First-principles data

optB86b-vdW on r2SCAN geometries gives solute Rh atoms in W2C (tungsten semicarbide) in P-31m, #162 (element-rich limits at μi = μi(pure element) or where a vacancy formation energy reaches zero, other compounds neglected) (remark: not checked against measurements) an equilibrium interstitial diffusion activation energy Q in the W-rich limit, measured from its lowest-energy site of 4.65 eV and an equilibrium interstitial diffusion activation energy Q in the C-rich limit, measured from its lowest-energy site of 4.73 eV.

r²SCAN predicts that an O atom (bonded to 1 In and 3 Zn; to 2 In and 2 Zn without the defect; 2.82 Å from the defect) at interstitial H (charge -1; as a hydroxyl; nearest metals Zn at 2.5 Å, Zn at 2.6 Å, In at 2.8 Å, Ga at 3.0 Å and In at 3.2 Å) in amorphous In-Ga-Zn oxide (In:Ga:Zn = 2:1:3) (remark: such values missed their lab check; a learned potential made the glass; it may ionize in a larger cell; metals trap two of the electrons, and in HSE06 such forms are almost never as stable as charge +1; includes a lasting rearrangement of the glass; the sign means little, as η is near 1) has a nuclear quadrupole coupling constant C_Q of ¹⁷O of -1.36 MHz and a quadrupole asymmetry parameter η of 0.95.

GGA-PBEsol gives a single Rh atom adsorbed at an A-type, square-microfaceted step of Pd(111) (remark: the adatom is metastable, as it's lower once it enters or rearranges the surface) a distance to the nearest Pd atom at the step's foot of 2.51 Å, a qB at the foot of the step of 0.11 e and a Hirshfeld local magnetic moment magnitude at the bottom of the step of 0.84 Bohr magnetons.

HISS predicts that a vacant F site (Vac_F) in CaF2 (calcium difluoride) in Fm-3m, #225 (total magnetic moment 1 μB for q = 0 and 0 μB for q = -1) (remark: such barriers missed their lab check, and real ones can be far lower) has a classical electron-capture energy barrier from the crossing of the configuration-coordinate curves, initial charge 0 of 0.01 eV and a Marcus barrier for conduction-band electron capture by the 0 charge state of 0.01 eV.

LAK on r2SCAN geometries gives an O atom (bonded to 1 In, 2 Ga and 1 Zn; 3.00 Å from the defect) at an O vacancy holding one H (charge -1; as H on metal; the missing O was bonded to 2 In and 1 Ga; nearest metals In at 1.8 Å, In at 1.8 Å, Ga at 2.1 Å, In at 3.1 Å and Ga at 3.2 Å) in a-In–Ga–Zn–O with cation ratio In:Ga:Zn = 4:2:3 (remark: such values missed their lab check; a learned potential made the glass; it may ionize in a larger cell; metals trap two of the electrons, and in HSE06 such forms are almost never as stable as charge +1) a nuclear quadrupole coupling constant C_Q of ¹⁷O of -3.45 MHz.

HSE gives the Ge-vacancy pair (Ge_Al–Vac_N) in wurtzite aluminium nitride (charge +1, spin 1/2, about Cs symmetry, nucleus: Al with 3 N at 1.86 to 1.89 Å, 3.11 Å from the atom with the most spin, mean of 2 alike) (remark: the isotropic part lacks core polarization) an isotropic ²⁷Al HFCC of 110 MHz and a ²⁷Al anisotropic hyperfine constant b (A∥ = a + 2b) of 10.0 MHz.

r2SCAN ΔSCF on r2SCAN+rVV10 geometries predicts that an Al atom (bonded to H and 2 C) of intact adsorbed AlHMe2 on bare Ir(111) (coverage 0.98 per nm²) (remark: not checked against measurements; at best metastable, as a reacted form is lower; a charge-transfer final state, so the main line may lie higher) has a core-level Al 2p3/2 binding-energy shift (relative to Al bonded to H and 2 C in gaseous AlHMe2, after adding the adsorbate-free surface's work function) of -0.96 eV and a final-state (screening) part of the Al 2p3/2 shift (relative to Al bonded to H and 2 C in gaseous AlHMe2, after adding the adsorbate-free surface's work function) of -2.37 eV.

r2SCAN ΔSCF on HSE06 geometries gives an O atom (bonded to 2 Si at 1.72 to 1.80 Å and 1 Ga at 1.96 Å; 0.8 Å from the defect's centre; 1.4 Å into the amorphous SiO2 from the interface at the N face (000-1) of GaN) at an O vacancy (charge +2; 1.7 Å into the amorphous SiO2 from the interface at the N face (000-1) of GaN) in a stack of polar-oriented GaN with SiO2 overlayers (remark: atoms' shifts narrowly missed their lab check; one small model of the interface; atoms move off their sites) an O 1s chemical shift from the average binding energy in the bulk-like region of the amorphous SiO2 in the absence of the defect of 2.34 eV.

B3LYP-D4/C-PCM gives the first transition state in the aqueous cleavage of the Ge-Ge bond of GeH(OH)2-GeH3 (a cluster model of germanium) by water (helped by H3PO4) (3 further explicit waters, etchant at 1 mol/L, direct path with no adduct; at this point: Ge-O forms, Ge-Ge breaks and H transfer) an interatomic distance r(Ge-Ge) for the bond to the departing group of 3.337 Å, an imaginary frequency (absolute value) of 78 cm^-1, a length of the partially formed Ge-O bond of 1.813 Å and an angle between the forming bond and the leaving-group bond of 169 °.

HSE06 on r2SCAN geometries gives an O atom (bonded to 1 In and 3 Ga at 1.94 to 2.23 Å) in amorphous indium gallium oxide with an atomic In:Ga ratio of 1:2 (undefected host, quenched structure no. 3) (remark: such values missed their lab check; a learned potential made the glass) a nuclear quadrupole coupling constant C_Q of ¹⁷O of 1.44 MHz.

harmonic transition-state theory on optB88-vdW//rev-vdW-DF2 predicts that the reaction W((CH3)3CN)2(N(CH3)2)2* → W(CH3C(CH2)(CH3)N)((CH3)3CN)(N(CH3)2)2* + H* on Si-terminated tetragonal WSi2(112) (remark: the same calculation in rev-vdW-DF2 missed its lab check on barriers) has a lg(k_fwd/s⁻¹) at 200 °C of -4.9, a lg(k_fwd/s⁻¹) at 300 °C of -1.8, a lg(k_fwd/s⁻¹) at 400 °C of 0.4, a base-10 logarithm of the per-site reverse rate constant in s⁻¹ at 300 °C and unit coverages of -6.8 and a log10 of the reactive sticking coefficient at 300 °C of 0.0.

BEEF-vdW on rev-vdW-DF2 geometries predicts that an ordered monolayer of the phosphonic acid C11H23O3P (R-PO(OH)2 → RPO3H* + ½ H2, R = undec-10-enyl) on pristine Pt(111) (packing density 5 molecules/nm², 1 per supercell) (remark: not checked against measurements; includes a rearrangement of the surface) has a reaction energy per molecule relative to the uncoated surface and gas-phase molecules (negative = favorable) of -0.80 eV.